Calculated properties

Crystal, Symmetry, Case, Theory, Remark, Result
TiAlN2, "I41/amd, tetragonal", "O interstitial defect, most stable site, O takes a site of N and pushes that atom out, O next to 2 Al and 3 Ti and 1 N, host N displaced off the lattice sites, O taken from O2 gas", RPBE on rescaled r²SCAN geometries, not checked against measurements, solution energy (without zero-point energy) 0.79 eV; solution energy (with zero-point energy from r2SCAN) 0.83 eV
a-SiOCN containing 11 at.% H (Si40O40N18C10H14 cell), -, "one HF molecule, at one cell's lowest site, centred 1.73 Å from the nearest atom of the undisturbed glass, closest contact H to N 1.68 Å", r²SCAN on r²SCAN+rVV10 geometries, "not checked against measurements; the glass is a bond-switching model; for the intact gas, which may also react with the glass", "solution energy (from the free gas, negative if bound) -0.51 eV"
interstitial Al in amorphous AlN, -, "charge +3, Fermi level at mid-gap, mean over cells' lowest sites", HSE06 on r²SCAN geometries, not checked against measurements; a learned potential made the glass, solution energy (against a free Al atom) -3.96 eV
RuAl, "Pm-3m, cubic", "one N atom captured by the Ru monovacancy, N next to 2 Al and 3 Ru, including the vacancy's formation, N taken from NH3 with release of H2, removed Ru referred to the pure element", PBEsol on rescaled r²SCAN geometries, not checked against measurements, solution energy (without zero-point energy) 3.08 eV; solution energy (with zero-point energy from r2SCAN) 2.68 eV